Computed values

GGA-PBEsol predicts that Mg2Hg2Se3S (Fmm2) has a D_calc of 5.618 g/cm³, an average nearest-neighbor distance ⟨dNN⟩ of 2.525 Å, a lattice constant a of 8.513 Å, a b-axis lattice constant of 8.515 Å, a cell parameter along the c axis of 11.72 Å and an average distance between S and its 4 nearest neighbours of 2.508 Å.
SCAN predicts that the neutral Va_N defect (next to 4 Hf and 2 Zr) in ordered Hf0.5Zr0.5N (No. 123) (in-plane strain: -0.8% biaxial, plane: (001), cell size: 32 atoms, μi = μi(pure element)) (remark: doubtful: it includes the strain energy of another functional's geometry) has a defect formation energy of 3.6 eV.